DFT results

Crystal & Symmetry & experimental value & Method & Formation enthalpy [eV atom⁻¹] \\
\hline
BSe & R-3m & - & HSE06 & -0.23 \\
Ta19C20 & P4/m & - & r²SCAN & -0.61 \\
ScGaTe3 & Pnma & - & r²SCAN & -0.94 \\
Sc2CuGe & Amm2 & - & r²SCAN & -0.62 \\
GeW$_2$Si$_3$O$_{14}$ & P2 & - & r²SCAN & -2.49 \\
wurtzite MgSe & P63mc & MgSe (NaCl type (B1), Fm-3m): formation enthalpy = -272 kJ/mol, or -1.41 eV/atom (298 K) & r²SCAN & -1.47 \\
YCu$_2$ & P6/mmm & - & r²SCAN & -0.24 \\
Na$_3$HI$_2$ & Pnma & - & r²SCAN+rVV10 & -1.04 \\
CdSn$_3$O$_7$ & P$\bar{1}$ & - & r²SCAN & -1.68 \\
HfSnO$_4$ & Cmmm & - & r²SCAN+rVV10 & -2.88 \\
Cs5Cu3Sn2S8 & P1 & - & r²SCAN+rVV10 & -0.91 \\
K$_3$VO$_4$ (potassium orthovanadate) & I$\bar{4}$2m & - & r²SCAN & -2.30 \\